formula & system & functional & remark & mean energy of the second-lowest majority-spin V d level in the conduction band (above the valence band edge) [eV] & bottom of the second-lowest majority-spin V d level in the conduction band (above the valence band edge) [eV] & top of the second-lowest majority-spin V d level in the conduction band (above the valence band edge) [eV] & filling of the second-lowest majority-spin V d level in the conduction band [%] & share on V of the second-lowest majority-spin V d level in the conduction band [%] \\
\hline
β polymorph of Ga₂O₃ (C2/m) with 6.3×10²⁰ vanadium atoms per cm³ in place of 1.67% of its gallium atoms & charge-neutral periodic doping, site bonded to 6 oxygen atoms, cell fixed to the undoped r2SCAN lattice, no spin-orbit interaction & DFT-r2SCAN & not checked against measurements & 5.65 & 5.35 & 5.97 & 0.0 & 44 \\